First-principles data

SrHgIn₂Ge [#107], biaxial ε_∥ = -1.6%, (110) plane; HSE06 (remark: without LO-TO splitting); highest Γ-point phonon frequency 192 cm-1
Hg₃Zn₄Te₇ [#119]; PBEsol (remark: without LO-TO splitting); highest Γ-point phonon frequency 188 cm-1
CaF2-type FeSi₂, biaxial ε_∥ = +3.6%, (001) plane; LDA (remark: without LO-TO splitting); highest Γ-point phonon frequency 365 cm-1
CoAgTe4 [P2/m], at 1.5 GPa; HSE06 (remark: without LO-TO splitting); highest Γ-point phonon frequency 261 cm-1
YCuSn [#186]; r2SCAN (remark: without LO-TO splitting); highest Γ-point phonon frequency 195 cm-1
Ga2Al3P3As2 [Imm2], at 1 GPa; PBEsol (remark: without LO-TO splitting); highest Γ-point phonon frequency 434 cm-1
purple plague (AuAl₂) [#225], biaxially strained by -1.5% in the (111) plane, cell otherwise fixed; EAM (force field) (remark: without LO-TO splitting); highest Γ-point phonon frequency 208 cm-1
GaGeP [#156], +3% [0001]/[11-20] shear strain; PBEsol (remark: without LO-TO splitting); highest Γ-point phonon frequency 369 cm-1
LiZrCu₄ [#216], +3% [110]/[001] shear strain; PBEsol (remark: without LO-TO splitting); highest Γ-point phonon frequency 374 cm-1
MoPt2-type WPt₂, biaxial ε_∥ = +2%, (001) plane; PBEsol (remark: without LO-TO splitting); highest Γ-point phonon frequency 192 cm-1
CuNiGe3O8 [Cm], -2.25% biaxial strain in the (100) plane; HSE06 (remark: without LO-TO splitting); highest Γ-point phonon frequency 784 cm-1
In₃AlN₃Sb [#156], keeping the In₃AlN₃As lattice; r2SCAN (remark: without LO-TO splitting); highest Γ-point phonon frequency 752 cm-1
Cd₃Hg₃Se₅Te [#156]; PET-OMat-S (machine-learned potential) (remark: without LO-TO splitting); highest Γ-point phonon frequency 173 cm-1
Ba₂TcH₇ [#8], +6.75% [001]/[010] shear strain; HSE06 (remark: doubtful: the cell may not be fully relaxed; without LO-TO splitting); highest Γ-point phonon frequency 1971 cm-1
D019 Ti₃In; PBEsol (remark: without LO-TO splitting); highest Γ-point phonon frequency 267 cm-1
Nb2TaC3 [Immm]; PBEsol (remark: without LO-TO splitting); highest Γ-point phonon frequency 638 cm-1